{"compound": "3R-CuAlO₂", "system": "+1.6% equibiaxial strain in (0001)", "method": "WC", "strain energy per atom [meV/atom]": 5.298, "mean in-plane stress σ∥ (positive = tensile) [GPa]": 5.255}
{"compound": "monoclinic GaAlN₂O₈", "space_group": "C2, #5", "system": "+1.6% equibiaxial strain in (001)", "method": "DFT (PBE)", "strain energy per atom [meV/atom]": 0.915, "mean in-plane stress σ∥ (positive = tensile) [GPa]": 1.222}
{"compound": "NbMoTe4", "system": "sheet, -0.5% biaxial strain in its plane", "method": "PET-MAD-S 1.6 (machine-learned potential)", "strain energy per atom [meV/atom]": 0.450, "mean normal membrane stress (tension positive) [N/m]": -0.380}
{"compound": "CsGeI2Br", "space_group": "Pmmm", "system": "+2% biaxial strain in the (001) plane, other dimensions held", "method": "PET-OMAD-S (machine-learned potential)", "strain energy per atom [meV/atom]": 4.315, "mean in-plane stress σ∥ (positive = tensile) [GPa]": 0.880}
{"compound": "O2-type LiCoO₂", "system": "-0.75% equibiaxial strain in (0001)", "method": "DFT (PBEsol)", "strain energy per atom [meV/atom]": 1.392, "mean in-plane stress σ∥ (positive = tensile) [GPa]": -3.307}
{"compound": "orthorhombic MnFe₂Co₂Ni₇", "space_group": "Amm2, #38", "system": "-1.2% equibiaxial strain in (001)", "method": "MEAM (force field)", "strain energy per atom [meV/atom]": 3.504, "mean in-plane stress σ∥ (positive = tensile) [GPa]": -4.182}
{"compound": "MgZn2O3", "space_group": "P-3m1", "system": "+4.5% biaxial strain in the (0001) plane, other dimensions held", "method": "DFT (PBE)", "strain energy per atom [meV/atom]": 43.94, "mean in-plane stress σ∥ (positive = tensile) [GPa]": 14.07}
{"compound": "orthorhombic HfTiGe₂", "space_group": "Pmma, #51", "system": "uniaxial strain ∥ [001]: -1.2%", "method": "PET-MAD-S 1.6 (machine-learned potential)", "strain energy per atom [meV/atom]": 0.856, "stress along the uniaxial loading direction (positive for tension) [GPa]": -1.356}
{"compound": "monoclinic HfO₂", "space_group": "C2/m, #12", "system": "+1.6% equibiaxial strain in (100), other strain components zero", "method": "PET-OMAD-S (machine-learned potential)", "strain energy per atom [meV/atom]": 9.141, "mean in-plane stress σ∥ (positive = tensile) [GPa]": 6.176}
{"compound": "tetragonal SnSiGe₂", "space_group": "P-4m2, #115", "system": "-1% equibiaxial strain in (001)", "method": "PET-MAD-S 1.6 (machine-learned potential)", "strain energy per atom [meV/atom]": 1.547, "mean in-plane stress σ∥ (positive = tensile) [GPa]": -1.029}
{"compound": "tetragonal KBa₄Sb₃O", "space_group": "I4/mcm, #140", "system": "-2.25% equibiaxial strain in (010), other strain components zero", "method": "r2SCAN meta-GGA", "strain energy per atom [meV/atom]": 8.077, "mean in-plane stress σ∥ (positive = tensile) [GPa]": -1.659}
{"compound": "monoclinic In₅AlN₆", "space_group": "Cm, #8", "system": "uniaxial strain ∥ [100]: +2.25%", "method": "DFT-LDA", "strain energy per atom [meV/atom]": 3.634, "stress along the uniaxial loading direction (positive for tension) [GPa]": 3.632}
{"compound": "zinc blende CdTe", "space_group": "F-43m, #216", "system": "uniaxial strain ∥ [001]: -1%", "method": "r2SCAN meta-GGA", "strain energy per atom [meV/atom]": 0.318, "stress along the uniaxial loading direction (positive for tension) [GPa]": -0.228}
{"compound": "rhombohedral In₃Al₂As₅", "space_group": "R3m, #160", "system": "+2% equibiaxial strain in (0001), other strain components zero", "method": "GFN1-xTB (tight binding)", "strain energy per atom [meV/atom]": 7.534, "mean in-plane stress σ∥ (positive = tensile) [GPa]": 2.306}
{"compound": "orthorhombic TiWO₄", "space_group": "Cmmm, #65", "system": "-2.4% equibiaxial strain in (001)", "method": "DFT (PBE)", "remark": "doubtful", "strain energy per atom [meV/atom]": 16.25}
{"compound": "CoNiSi4", "space_group": "R-3m", "system": "+0.75% uniaxial strain along [11-20]", "method": "r2SCAN meta-GGA", "remark": "doubtful: it includes the strain energy of another functional's geometry", "strain energy per atom [meV/atom]": 1.823}